gaseous AlMe2(NHtBu), name: (tert-butylamido)dimethylaluminium | PBE0-D3(BJ)//ωB97X-D3(BJ) | vertical IP 8.34 eV
gaseous NbF4(NHMe), name: tetrafluoro(methylamido)niobium | PBE0-D3(BJ)//ωB97X-D3(BJ) (remark: not checked against measurements) | vertical IP 10.24 eV | vertical electron affinity (VEA) 1.00 eV | adiabatic electron affinity (AEA) 1.55 eV | anion vertical detachment energy 2.10 eV
gaseous Y(iPr-fmd)2, name: bis(N,N'-diisopropylformamidinato)yttrium | ωB97M-V//ωB97X-D3(BJ) (remark: not checked against measurements) | vertical IP 4.32 eV | adiabatic ionization energy (AIE) 3.92 eV
gaseous ZnCl2(PMe3), name: dichloro(trimethylphosphine)zinc | ωB97M-V//ωB97X-D3(BJ) (remark: not checked against measurements) | vertical IP 9.46 eV | adiabatic ionization energy (AIE) with the cation as a loose complex of fragments 8.51 eV | adiabatic electron affinity (AEA) 0.41 eV | anion vertical detachment energy 1.59 eV
gaseous SOBr, name: bromooxosulfur | r2SCAN-D4//ωB97X-D3(BJ) (remark: not checked against measurements) | vertical IP 9.51 eV | adiabatic ionization energy (AIE) 9.43 eV | vertical electron affinity (VEA) 1.40 eV
gaseous SrCl, name: strontium monochloride | PBE0-D3(BJ)//ωB97X-D3(BJ) (remark: not checked against measurements) | vertical IP 5.65 eV | adiabatic ionization energy (AIE) 5.59 eV | vertical electron affinity (VEA) 1.05 eV | adiabatic electron affinity (AEA) 1.09 eV | anion vertical detachment energy 1.12 eV
gaseous MnCl(CO)2, name: dicarbonylchloromanganese | PBE0-D3(BJ)//ωB97X-D3(BJ) (remark: not checked against measurements) | vertical IP 7.66 eV | adiabatic ionization energy (AIE) 7.18 eV | vertical electron affinity (VEA) 1.37 eV
gaseous SeS2, name: selenium disulfide | r2SCAN-D4//ωB97X-D3(BJ) (remark: this method's mean absolute error is over its lab check's limit) | vertical IP 9.43 eV | adiabatic electron affinity (AEA) 2.58 eV
gaseous FeH(CO)4, name: tetracarbonylhydridoiron | ωB97M-V//ωB97X-D3(BJ) (remark: not checked against measurements; far from the other functionals) | vertical IP 8.06 eV | adiabatic ionization energy (AIE) 7.69 eV
gaseous RhCl2(OH), name: dichloro(hydroxo)rhodium | CCSD(T)//ωB97X-D3(BJ) (remark: not checked against measurements; a ground state's spin is unsure) | vertical IP 9.77 eV | adiabatic ionization energy (AIE) 9.77 eV | vertical electron affinity (VEA) 2.45 eV | adiabatic electron affinity (AEA) 3.57 eV
gaseous Sn(OtBu)3, name: tris(tert-butoxo)tin | r2SCAN-D4//ωB97X-D3(BJ) (remark: not checked against measurements) | vertical IP 7.45 eV | adiabatic ionization energy (AIE) 6.84 eV | vertical electron affinity (VEA) 1.97 eV | adiabatic electron affinity (AEA) 2.81 eV | anion vertical detachment energy 3.10 eV
gaseous InMe2(CH2Ph), name: (benzyl)dimethylindium | ωB97M-V//ωB97X-D3(BJ) (remark: not checked against measurements) | vertical IP 7.72 eV | adiabatic ionization energy (AIE) 6.98 eV | adiabatic electron affinity (AEA) 0.56 eV | anion vertical detachment energy 1.25 eV
gaseous Te(NCO)2, name: bis(isocyanato)tellurium | CCSD(T)//ωB97X-D3(BJ) (remark: not checked against measurements) | vertical IP 8.84 eV | adiabatic ionization energy (AIE) 8.57 eV | vertical electron affinity (VEA) 0.70 eV | adiabatic electron affinity (AEA) 2.64 eV | anion vertical detachment energy 4.11 eV
gaseous Ta(NEt2), name: (diethylamido)tantalum | CCSD(T)//ωB97X-D3(BJ) (remark: not checked against measurements; not a one-electron transition, so may not be a spectrum's first strong band) | vertical IP 6.58 eV
gaseous RhCp(SMe2), name: (cyclopentadienyl)(dimethyl sulfide)rhodium | r2SCAN-D4//ωB97X-D3(BJ) (remark: not checked against measurements; a ground state's spin is unsure) | vertical IP 6.01 eV | adiabatic ionization energy (AIE) 5.78 eV | vertical electron affinity (VEA) 0.33 eV | adiabatic electron affinity (AEA) 0.79 eV
gaseous AlF(OH), name: fluoro(hydroxo)aluminium | B2GP-PLYP-D3(BJ)//ωB97X-D3(BJ) (remark: not checked against measurements) | vertical IP 8.84 eV | adiabatic ionization energy (AIE) 7.91 eV | vertical electron affinity (VEA) 1.32 eV | adiabatic electron affinity (AEA) 1.57 eV | anion vertical detachment energy 1.86 eV
gaseous HfCpBr2, name: dibromo(cyclopentadienyl)hafnium | PBE0-D3(BJ)//ωB97X-D3(BJ) (remark: not checked against measurements) | vertical IP 6.76 eV | adiabatic ionization energy (AIE) 6.67 eV | vertical electron affinity (VEA) 0.62 eV
gaseous PbF, name: lead monofluoride | PBE0-D3(BJ)//ωB97X-D3(BJ) (remark: not checked against measurements) | vertical IP 7.63 eV | adiabatic ionization energy (AIE) 7.56 eV | vertical electron affinity (VEA) 0.92 eV | adiabatic electron affinity (AEA) 1.01 eV | anion vertical detachment energy 1.06 eV
gaseous RuClBr3, name: tribromochlororuthenium | r2SCAN-D4//ωB97X-D3(BJ) (remark: not checked against measurements) | vertical IP 8.71 eV | adiabatic ionization energy (AIE) 8.75 eV | vertical electron affinity (VEA) 2.75 eV
gaseous RhMeCl2, name: dichloro(methyl)rhodium | CCSD(T)//ωB97X-D3(BJ) (remark: not checked against measurements; a ground state's spin is unsure) | vertical IP 9.63 eV | adiabatic ionization energy (AIE) 9.45 eV | vertical electron affinity (VEA) 3.18 eV | adiabatic electron affinity (AEA) 3.33 eV
gaseous Ru(C6H6)(chd), name: (benzene)(1,3-cyclohexadiene)ruthenium | PBE0-D3(BJ)//ωB97X-D3(BJ) (remark: not checked against measurements) | vertical IP 6.75 eV | adiabatic ionization energy (AIE) 6.19 eV
gaseous C5F12, name: perfluoropentane | r2SCAN-D4//ωB97X-D3(BJ) (remark: this method's mean absolute error is over its lab check's limit) | vertical IP 11.57 eV
gaseous GeFCl3, name: trichlorofluorogermane | PBE0-D3(BJ)//ωB97X-D3(BJ) | vertical IP 11.85 eV
gaseous SeCl(SMe), name: chloro(methanethiolato)selenium | CCSD(T)//ωB97X-D3(BJ) (remark: not checked against measurements) | vertical IP 9.06 eV | adiabatic ionization energy (AIE) 8.64 eV | vertical electron affinity (VEA) 0.35 eV | adiabatic electron affinity (AEA) 1.63 eV
gaseous SiHClI2, name: chlorodiiodosilane | r2SCAN-D4//ωB97X-D3(BJ) (remark: this method's mean absolute error is over its lab check's limit) | vertical IP 9.30 eV
gaseous WF4Cl, name: chlorotetrafluorotungsten | r2SCAN-D4//ωB97X-D3(BJ) (remark: not checked against measurements) | vertical IP 8.90 eV | adiabatic ionization energy (AIE) 8.52 eV | vertical electron affinity (VEA) 1.43 eV | adiabatic electron affinity (AEA) 2.26 eV | anion vertical detachment energy 2.80 eV
gaseous MoO2I, name: iododioxomolybdenum | CCSD(T)//ωB97X-D3(BJ) (remark: not checked against measurements) | vertical IP 9.05 eV | adiabatic ionization energy (AIE) 8.91 eV | adiabatic electron affinity (AEA) 2.60 eV
gaseous PtI3, name: platinum triiodide | ωB97M-V//ωB97X-D3(BJ) (remark: not checked against measurements) | vertical IP 8.77 eV | adiabatic electron affinity (AEA) 4.12 eV
gaseous FeF2, name: iron difluoride | r2SCAN-D4//ωB97X-D3(BJ) (remark: not checked against measurements) | vertical IP 10.56 eV | adiabatic ionization energy (AIE) 10.38 eV | vertical electron affinity (VEA) 1.53 eV | adiabatic electron affinity (AEA) 1.53 eV | anion vertical detachment energy 1.66 eV
gaseous MgCp2, name: bis(cyclopentadienyl)magnesium | B2GP-PLYP-D3(BJ)//ωB97X-D3(BJ) (remark: not checked against measurements) | vertical IP 8.08 eV | adiabatic ionization energy (AIE) 8.00 eV
gaseous NHCl, name: chlorohydridonitrogen | PBE0-D3(BJ)//ωB97X-D3(BJ) (remark: not checked against measurements) | vertical IP 10.86 eV | vertical electron affinity (VEA) 0.91 eV | adiabatic electron affinity (AEA) 1.06 eV | anion vertical detachment energy 1.24 eV
gaseous ZnCl(OEt), name: chloro(ethoxo)zinc | CCSD(T)//ωB97X-D3(BJ) (remark: not checked against measurements) | vertical IP 10.05 eV | adiabatic ionization energy (AIE) 9.70 eV | adiabatic electron affinity (AEA) 0.73 eV | anion vertical detachment energy 2.14 eV